First-principles data

baddeleyite-type hafnium dioxide, Te_O, charge +1, spin 1/2, on the O site with 3 Hf at a mean 2.08 Å, about C1 symmetry, nucleus: O with 3 Hf at 2.05 to 2.16 Å, 3.18 Å from the atom with the most spin by HSE06 (remark: this charge is never the stable one) => ¹⁷O isotropic hyperfine coupling constant -9.16 MHz, ¹⁷O dipolar hyperfine coupling T (A∥ = a_iso + 2T) -3.41 MHz, ¹⁷O CQ -0.96 MHz, electric field gradient asymmetry parameter 0.46, local spin population from Voronoi analysis 0.033 electrons, s-projected spin magnetization within the atom's PAW sphere 0.001 electrons
alpha-Al2O3 [R-3c], Pd on Al's site, charge -1, spin 1, about C3 symmetry, nucleus: O with 3 Al at 1.81 to 1.95 Å and 1 Pd at 2.18 Å, 2.18 Å from the atom with the most spin, mean of 6 alike by PBEsol on HSE06 geometries => ¹⁷O isotropic hyperfine coupling constant -30.1 MHz, ¹⁷O dipolar hyperfine coupling T (A∥ = a_iso + 2T) -9.73 MHz, ¹⁷O CQ 2.09 MHz, local spin population from Voronoi analysis 0.112 electrons
β-gallia [C2/m], nearest-neighbor Be_Ga–V_O pair, charge 0, spin 1/2, on the Ga site with 4 O at a mean 1.84 Å and the O site with 3 Ga at a mean 1.91 Å, about Cs symmetry, nucleus: O with 4 Ga at 1.87 to 2.11 Å, 2.01 Å from the atom with the most spin, mean of 2 alike by r²SCAN on HSE06 geometries (remark: this charge is never the stable one; in a test radical the isotropic part was over 25% off the all-electron value) => ¹⁷O isotropic hyperfine coupling constant -50.4 MHz, ¹⁷O dipolar hyperfine coupling T (A∥ = a_iso + 2T) -4.71 MHz